Computed values

SnGaCuRhLa (#129) by DFT (r2SCAN) -> Rh–Ga nearest-neighbor distance 2.45 Å, Rh–Sn nearest-neighbor distance 2.62 Å, Cu–Sn nearest-neighbor distance 2.66 Å, La–Cu nearest-neighbor distance 3.28 Å